Calculated properties

crystal; symmetry; method; result
GaCr3VTe8; R3m; r2SCAN+rVV10; "nearest-neighbour bond length d(Ga–Te) 2.62 Å; nearest-neighbour bond length d(V–Te) 2.67 Å; nearest-neighbour bond length d(Cr–Te) 2.69 Å"
A-site-ordered perovskite Fe4Cu3SmO12; -; r2SCAN+U; "nearest-neighbour bond length d(Cu–O) 1.86 Å; nearest-neighbour bond length d(Fe–O) 2.00 Å; nearest-neighbour bond length d(Sm–O) 2.60 Å"
PdSnF6; R-3; r²SCAN; "nearest-neighbour bond length d(Sn–F) 1.98 Å; nearest-neighbour bond length d(Pd–F) 2.17 Å"
Sc2VO8As; I-4m2; r²SCAN; "nearest-neighbour bond length d(As–O) 1.68 Å; nearest-neighbour bond length d(V–O) 1.70 Å; nearest-neighbour bond length d(Sc–O) 2.13 Å"
GaV3O8; Cm; r2SCAN+U; "nearest-neighbour bond length d(V–O) 1.66 Å; nearest-neighbour bond length d(Ga–O) 1.89 Å"
BiO4N; Aem2; r2SCAN+rVV10; "nearest-neighbour bond length d(N–O) 1.19 Å; nearest-neighbour bond length d(Bi–O) 2.23 Å"
β-YF3-type GdF3; -; r²SCAN; nearest-neighbour bond length d(Gd–F) 2.34 Å
InGeTe3; P-31m; r2SCAN+rVV10; "shortest Ge–Ge bond length 2.41 Å; nearest-neighbour bond length d(Ge–Te) 2.58 Å; nearest-neighbour bond length d(In–Te) 3.01 Å"
Ga4BiAs3; Amm2; r2SCAN+rVV10; "nearest-neighbour bond length d(Ga–As) 2.43 Å; nearest-neighbour bond length d(Ga–Bi) 2.62 Å"
Ti2Sc2O7; C2/m; r²SCAN; "nearest-neighbour bond length d(Ti–O) 1.80 Å; nearest-neighbour bond length d(Sc–O) 2.05 Å"
SnBi2Te4; R-3m; r2SCAN+rVV10; "nearest-neighbour bond length d(Bi–Te) 3.06 Å; nearest-neighbour bond length d(Sn–Te) 3.15 Å"
MnOSe; Pnma; r2SCAN+rVV10; "nearest-neighbour bond length d(Mn–O) 1.89 Å; nearest-neighbour bond length d(Mn–Se) 2.44 Å"
Rh2NiSe4; C2/m; r²SCAN; "nearest-neighbour bond length d(Rh–Se) 2.45 Å; nearest-neighbour bond length d(Ni–Se) 2.53 Å"
BaC2; C2/c; r²SCAN; "shortest C–C bond length 1.25 Å; nearest-neighbour bond length d(Ba–C) 2.96 Å"
Ni9Ca2O13; C2/m; r2SCAN+U; "nearest-neighbour bond length d(Ni–O) 1.88 Å; nearest-neighbour bond length d(Ca–O) 2.25 Å"
Ho3ScO6; R-3; r²SCAN; "nearest-neighbour bond length d(Sc–O) 2.10 Å; nearest-neighbour bond length d(Ho–O) 2.20 Å"
Ag3Cu2F7; I4/mmm; r²SCAN; "nearest-neighbour bond length d(Cu–F) 1.91 Å; nearest-neighbour bond length d(Ag–F) 2.27 Å"
BaB2O4; R-3c; r²SCAN; "nearest-neighbour bond length d(B–O) 1.32 Å; nearest-neighbour bond length d(Ba–O) 2.68 Å"
InBa2O3Cl; P4/nmm; r²SCAN; "nearest-neighbour bond length d(In–O) 2.09 Å; nearest-neighbour bond length d(Ba–O) 2.55 Å; nearest-neighbour bond length d(In–Cl) 3.19 Å"
1T-Gd2CCl2; -; r2SCAN+rVV10; "nearest-neighbour bond length d(Gd–C) 2.56 Å; nearest-neighbour bond length d(Gd–Cl) 2.78 Å"
MnTa2F12; P-1; r2SCAN+U+rVV10; "nearest-neighbour bond length d(Ta–F) 1.85 Å; nearest-neighbour bond length d(Mn–F) 2.10 Å"
CoCa6N5; P6_3/mcm; r²SCAN; "nearest-neighbour bond length d(Co–N) 1.82 Å; nearest-neighbour bond length d(Ca–N) 2.41 Å"
InTeSe3; P21/m; r2SCAN+rVV10; "nearest-neighbour bond length d(In–Se) 2.66 Å; nearest-neighbour bond length d(Te–Se) 2.66 Å"
Be2Sr3O5; P2_1/c; r²SCAN; "nearest-neighbour bond length d(Be–O) 1.55 Å; nearest-neighbour bond length d(Sr–O) 2.49 Å"
NiMg2O3; P-3m1; r2SCAN+U; "nearest-neighbour bond length d(Mg–O) 2.09 Å; nearest-neighbour bond length d(Ni–O) 2.10 Å"
AgAsF6; R-3; r²SCAN; "nearest-neighbour bond length d(As–F) 1.74 Å; nearest-neighbour bond length d(Ag–F) 2.48 Å"
maricite NiNaPO4; Pnma; r2SCAN+U; "nearest-neighbour bond length d(P–O) 1.53 Å; nearest-neighbour bond length d(Ni–O) 1.98 Å; nearest-neighbour bond length d(Na–O) 2.24 Å"
AuLiS; Fddd; r²SCAN; "nearest-neighbour bond length d(Au–S) 2.32 Å; nearest-neighbour bond length d(Li–S) 2.54 Å"
ordered Ba0.75Ca0.25S; Cmmm; r2SCAN+rVV10; "nearest-neighbour bond length d(Ca–S) 2.99 Å; nearest-neighbour bond length d(Ba–S) 3.12 Å"
RuTmSr2O6; P2_1/c; r²SCAN; "nearest-neighbour bond length d(Ru–O) 1.95 Å; nearest-neighbour bond length d(Tm–O) 2.18 Å; nearest-neighbour bond length d(Sr–O) 2.54 Å"
Bi2Ca2O5; P2_1/c; r²SCAN; "nearest-neighbour bond length d(Bi–O) 2.08 Å; nearest-neighbour bond length d(Ca–O) 2.27 Å"
Ba3SnO5; I4/mcm; r²SCAN; "nearest-neighbour bond length d(Sn–O) 1.95 Å; nearest-neighbour bond length d(Ba–O) 2.59 Å"